crystal; space group; case; method; remark; result
ScNiC2; P4/nmm; -; r2SCAN+rVV10; -; electronic DOS in a window of about ±0.2 eV centered on the Fermi energy 0.392 states/eV per atom
Hf3Si; Pm-3m; -; LDA; doubtful; electronic DOS in a window of about ±0.2 eV centered on the Fermi energy 0.854 states/eV per atom
Ta2W3CN4; P3m1; -; PBEsol+SOC; -; electronic DOS in a window of about ±0.2 eV centered on the Fermi energy 0.318 states/eV per atom
YPdP; P63/mmc; +3% isotropic strain within the (0001) plane; r2SCAN; doubtful: the average over energy may be far from the value at the Fermi level itself, and can even change the other way; electronic DOS in a window of about ±0.2 eV centered on the Fermi energy 0.303 states/eV per atom
Ta3V2W; Cmmm; at the lattice parameters of Ta3Nb2W; HSE06; -; electronic DOS in a window of about ±0.2 eV centered on the Fermi energy 1.047 states/eV per atom
VPdGa; P-62m; -; BEEF-vdW; -; "electronic DOS in a window of about ±0.2 eV centered on the Fermi energy 1.131 states/eV per atom; spin polarization near the Fermi level 24.12 %; maximum site-projected spin moment 0.485 μ_B"
Pd5Zn2Cu; I4/mmm; at the lattice parameters of Pd5Au2Cu; PBEsol; doubtful; electronic DOS in a window of about ±0.2 eV centered on the Fermi energy 0.722 states/eV per atom
L12 PtNi3; -; +1.5% equibiaxial strain in (001), other strain components zero; LDA; -; "electronic DOS in a window of about ±0.2 eV centered on the Fermi energy 1.728 states/eV per atom; average Fermi velocity 2.463 10⁵ m/s; spin polarization near the Fermi level -64.75 %; maximum site-projected spin moment 0.719 μ_B"
YZr3N4; Pm-3m; -; HSE06; -; electronic DOS in a window of about ±0.2 eV centered on the Fermi energy 0.224 states/eV per atom
La3Zn2Ga; P4/mmm; -1.5% biaxial strain in the (100) plane; r2SCAN+SOC; -; "electronic DOS in a window of about ±0.2 eV centered on the Fermi energy 1.033 states/eV per atom; total energy per atom referenced to zero strain 2.432 meV per atom; mean in-plane stress σ_∥ (positive = tensile) -0.981 GPa"
Ca3InO; Pm-3m; at 2 gigapascals; r2SCAN; -; "electronic DOS in a window of about ±0.2 eV centered on the Fermi energy 0.654 states/eV per atom; isotropically averaged Drude plasma energy 3.816 eV; direction-averaged ρλ 15.38 10⁻¹⁶ Ω m²"
ZrTa2W3; P4/mmm; at the lattice parameters of ZrTa2Nb3; revTPSS; -; electronic DOS in a window of about ±0.2 eV centered on the Fermi energy 1.050 states/eV per atom
Ag8In; I4/mmm; -; PBEsol; -; electronic DOS in a window of about ±0.2 eV centered on the Fermi energy 0.271 states/eV per atom
HfPtZn4; P6/mmm; -; LDA; -; electronic DOS in a window of about ±0.2 eV centered on the Fermi energy 0.267 states/eV per atom
TiTaCr4; F-43m; +2% equibiaxial strain in (110), other strain components zero; SCAN+rVV10; -; "electronic DOS in a window of about ±0.2 eV centered on the Fermi energy 0.591 states/eV per atom; total energy per atom referenced to zero strain 17.47 meV per atom; mean in-plane stress σ_∥ (positive = tensile) 9.994 GPa"
MgLuPt2Al2; P-3m1; at the lattice parameters of MgLaPt2Al2; HSE06; -; electronic DOS in a window of about ±0.2 eV centered on the Fermi energy 0.403 states/eV per atom
YbHgSn; P63mc; +2% equibiaxial strain in (0001), other strain components zero; PBEsol; doubtful; electronic DOS in a window of about ±0.2 eV centered on the Fermi energy 1.447 states/eV per atom
BaCuAs; P-6m2; -; PBEsol; -; "electronic DOS in a window of about ±0.2 eV centered on the Fermi energy 0.350 states/eV per atom; average Fermi velocity 1.683 10⁵ m/s; Hill-averaged shear modulus G_H 37.35 GPa; Young's modulus E in the Hill approximation 92.64 GPa; C11 123.7 GPa; C12 39.81 GPa"
MoRh2; Cmcm; -; SCAN; -; electronic DOS in a window of about ±0.2 eV centered on the Fermi energy 0.779 states/eV per atom
antiperovskite Sc3InN; Pm-3m; -; LDA; -; electronic DOS in a window of about ±0.2 eV centered on the Fermi energy 0.476 states/eV per atom
CdCuZn2; P4/mmm; -; HLE17; -; electronic DOS in a window of about ±0.2 eV centered on the Fermi energy 0.252 states/eV per atom
PdCuS2; Pmna; on the lattice of PtCuS2; r2SCAN+SOC; -; electronic DOS in a window of about ±0.2 eV centered on the Fermi energy 0.282 states/eV per atom
MgCu2In; Fm-3m; -; HSE06; -; "electronic DOS in a window of about ±0.2 eV centered on the Fermi energy 0.171 states/eV per atom; average Fermi velocity 15.80 10⁵ m/s"
Y2InSi; Amm2; -; PBEsol; -; "electronic DOS in a window of about ±0.2 eV centered on the Fermi energy 0.690 states/eV per atom; Hill-averaged shear modulus G_H 48.92 GPa; Young's modulus E in the Hill approximation 121.3 GPa; isotropically averaged Drude plasma energy 3.229 eV; direction-averaged ρλ 18.23 10⁻¹⁶ Ω m²; Hill-averaged Poisson ratio 0.239"